lead zirconium oxide (PbZrO3) (P4mm, No. 99), biaxial ε∥ = -1.5%, (100) plane by DFT-PBE -> c lattice constant 4.254 angstrom, density 7.838 g cm⁻³, average nearest-neighbor distance ⟨dNN⟩ 2.146 angstrom, d_min(Pb–first shell) 2.568 angstrom, d_max from Pb to its first coordination shell 2.588 angstrom, lattice strain Δd/d0 of the (100) planes 1.032 %; vs observed: unstrained PbZrO3 (Pbam): density 8.3 g/cm³
tetragonal BaTiO3 (P4mm) by DFT-PBE (remark: doubtful) -> c lattice constant 4.181 angstrom; vs observed: a = 3.994, c = 4.022 Å (tetragonal, polycrystal, X-ray diffraction)